DFT results

Calculations on RbCd4AsP2 in R-3m with r²SCAN with spin–orbit coupling yield a VB spin splitting of 0.00 meV, an α (VB spin splitting) of 0.00 eV Å, a spin-splitting energy ΔE (CB) of 0.00 meV and a spin-splitting parameter α of the conduction band of 0.00 eV Å. With r²SCAN with spin–orbit coupling, we obtain for monoclinic potassium fluotantalate (K2TaF7) in P2_1/c a VB spin splitting of 0.00 meV, an α (VB spin splitting) of 0.00 eV Å, a spin-splitting energy ΔE (CB) of 0.00 meV and a spin-splitting parameter α of the conduction band of 0.00 eV Å. With r²SCAN with spin–orbit coupling, we obtain for tetragonal K3PaF8 in I4/mmm a VB spin splitting of 0.00 meV, an α (VB spin splitting) of 0.00 eV Å, a spin-splitting energy ΔE (CB) of 0.00 meV and a spin-splitting parameter α of the conduction band of 0.00 eV Å. With r²SCAN with spin–orbit coupling, we obtain for monoclinic C14H19NO2 in P2_1 a VB spin splitting of 1 meV and a spin-splitting energy ΔE (CB) of 0.00 meV. With r²SCAN with spin–orbit coupling, we obtain for orthorhombic K2MgBeP2 in Ibam a VB spin splitting of 0.00 meV, an α (VB spin splitting) of 0.00 eV Å, a spin-splitting energy ΔE (CB) of 0.00 meV and a spin-splitting parameter α of the conduction band of 0.00 eV Å. With r²SCAN with spin–orbit coupling, we obtain for Na3Sr2TaO6 in C2/m a VB spin splitting of 0.00 meV, an α (VB spin splitting) of 0.00 eV Å, a spin-splitting energy ΔE (CB) of 0.00 meV and a spin-splitting parameter α of the conduction band of 0.00 eV Å. Calculations on rhombohedral Y3In3ZrSe8 in R-3m with r²SCAN with spin–orbit coupling yield a VB spin splitting of 0.00 meV, an α (VB spin splitting) of 0.00 eV Å, a spin-splitting energy ΔE (CB) of 0.00 meV and a spin-splitting parameter α of the conduction band of 0.00 eV Å. With r²SCAN with spin–orbit coupling, we obtain for KDP-type monoammonium arsenate a VB spin splitting of 9 meV and a spin-splitting energy ΔE (CB) of 0.00 meV. Calculations on trigonal CsTlCeBr6 in P-31c with r²SCAN with spin–orbit coupling yield a VB spin splitting of 0.00 meV, an α (VB spin splitting) of 0.00 eV Å, a spin-splitting energy ΔE (CB) of 0.00 meV and a spin-splitting parameter α of the conduction band of 0.00 eV Å. With r²SCAN with spin–orbit coupling, we obtain for monoclinic magnesium metavanadate (MgV2O6) in C2/c a VB spin splitting of 0.00 meV, an α (VB spin splitting) of 0.00 eV Å, a spin-splitting energy ΔE (CB) of 0.00 meV and a spin-splitting parameter α of the conduction band of 0.00 eV Å. With r²SCAN with spin–orbit coupling, we obtain for triclinic C12H12N2O3S in P-1 a VB spin splitting of 0.00 meV, an α (VB spin splitting) of 0.00 eV Å, a spin-splitting energy ΔE (CB) of 0.00 meV and a spin-splitting parameter α of the conduction band of 0.00 eV Å. Calculations on tetragonal RhSbO4 in I4_1md with r²SCAN with spin–orbit coupling yield a VB spin splitting of 0.00 meV, a spin-splitting energy ΔE (CB) of 0.00 meV and a spin-splitting parameter α of the conduction band of 0.07 eV Å. With r²SCAN with spin–orbit coupling, we obtain for orthorhombic CsHgInF6 in Imma a VB spin splitting of 0.00 meV, an α (VB spin splitting) of 0.00 eV Å, a spin-splitting energy ΔE (CB) of 0.00 meV and a spin-splitting parameter α of the conduction band of 0.00 eV Å. With r²SCAN with spin–orbit coupling, we obtain for rhombohedral NaSbTeS in R3m a VB spin splitting of 160 meV, a spin-splitting energy ΔE (CB) of 26 meV and a spin-splitting parameter α of the conduction band of 0.82 eV Å. With r²SCAN with spin–orbit coupling, we obtain for monoclinic LaGaSe2 in Cm a VB spin splitting of 0.00 meV, an α (VB spin splitting) of 0.20 eV Å and a spin-splitting energy ΔE (CB) of 2 meV. Calculations on C16H12N6Pd in P21/c with r²SCAN with spin–orbit coupling yield a VB spin splitting of 0.00 meV, an α (VB spin splitting) of 0.00 eV Å, a spin-splitting energy ΔE (CB) of 0.00 meV and a spin-splitting parameter α of the conduction band of 0.00 eV Å. With r²SCAN with spin–orbit coupling, we obtain for Rb3LuSi2O7 in P63/mmc a VB spin splitting of 0.00 meV, an α (VB spin splitting) of 0.00 eV Å, a spin-splitting energy ΔE (CB) of 0.00 meV and a spin-splitting parameter α of the conduction band of 0.00 eV Å. Calculations on cubic Ag3AuS2 in I4_132 with r²SCAN with spin–orbit coupling yield a VB spin splitting of 8 meV, a spin-splitting energy ΔE (CB) of 0.00 meV and a spin-splitting parameter α of the conduction band of 0.07 eV Å. With r²SCAN with spin–orbit coupling, we obtain for PbB12H12 in P31c a VB spin splitting of 0.00 meV and a spin-splitting energy ΔE (CB) of 37 meV. Calculations on YPSe2S2 in P-1 with r²SCAN with spin–orbit coupling yield a VB spin splitting of 0.00 meV, an α (VB spin splitting) of 0.00 eV Å, a spin-splitting energy ΔE (CB) of 0.00 meV and a spin-splitting parameter α of the conduction band of 0.00 eV Å. With r²SCAN with spin–orbit coupling, we obtain for tetragonal adamantane (C10H16) a VB spin splitting of 0.00 meV and a spin-splitting energy ΔE (CB) of 0.00 meV. With r²SCAN with spin–orbit coupling, we obtain for ZnS2O7 in P-1 a VB spin splitting of 0.00 meV, an α (VB spin splitting) of 0.00 eV Å, a spin-splitting energy ΔE (CB) of 0.00 meV and a spin-splitting parameter α of the conduction band of 0.00 eV Å. With r²SCAN with spin–orbit coupling, we obtain for monoclinic AgInZrSe3 in P2_1/m a VB spin splitting of 0.00 meV, an α (VB spin splitting) of 0.00 eV Å, a spin-splitting energy ΔE (CB) of 0.00 meV and a spin-splitting parameter α of the conduction band of 0.00 eV Å. With r²SCAN with spin–orbit coupling, we obtain for orthorhombic C9H8OS in P2_12_12_1 a VB spin splitting of 0.00 meV and a spin-splitting energy ΔE (CB) of 0.00 meV. Calculations on orthorhombic GeS2F12 in Pnnm with r²SCAN with spin–orbit coupling yield a VB spin splitting of 0.00 meV, an α (VB spin splitting) of 0.00 eV Å, a spin-splitting energy ΔE (CB) of 0.00 meV and a spin-splitting parameter α of the conduction band of 0.00 eV Å. Calculations on C16H12Cl2O4 in P-1 with r²SCAN with spin–orbit coupling yield a VB spin splitting of 0.00 meV, an α (VB spin splitting) of 0.00 eV Å, a spin-splitting energy ΔE (CB) of 0.00 meV and a spin-splitting parameter α of the conduction band of 0.00 eV Å. Calculations on orthorhombic LiYHf2N4 in Cmcm with r²SCAN with spin–orbit coupling yield a VB spin splitting of 0.00 meV, an α (VB spin splitting) of 0.00 eV Å, a spin-splitting energy ΔE (CB) of 0.00 meV and a spin-splitting parameter α of the conduction band of 0.00 eV Å. With r²SCAN with spin–orbit coupling, we obtain for trigonal Rb2KAs2Cl9 in P321 a VB spin splitting of 0.00 meV and a spin-splitting energy ΔE (CB) of 0.00 meV. With r²SCAN with spin–orbit coupling, we obtain for triclinic C11H9F2N3O in P-1 a VB spin splitting of 0.00 meV, an α (VB spin splitting) of 0.00 eV Å, a spin-splitting energy ΔE (CB) of 0.00 meV and a spin-splitting parameter α of the conduction band of 0.00 eV Å. Calculations on cubic ordered Rb0.75K0.25Cl in Pm-3m with r²SCAN with spin–orbit coupling yield a VB spin splitting of 0.00 meV, an α (VB spin splitting) of 0.00 eV Å, a spin-splitting energy ΔE (CB) of 0.00 meV and a spin-splitting parameter α of the conduction band of 0.00 eV Å. With r²SCAN with spin–orbit coupling, we obtain for monoclinic C15H11NO2 in P2_1 a VB spin splitting of 0.00 meV and a spin-splitting energy ΔE (CB) of 0.00 meV. With r²SCAN with spin–orbit coupling, we obtain for orthorhombic Ba3BiO3Cl3 in Pnma a VB spin splitting of 0.00 meV, an α (VB spin splitting) of 0.00 eV Å, a spin-splitting energy ΔE (CB) of 0.00 meV and a spin-splitting parameter α of the conduction band of 0.00 eV Å.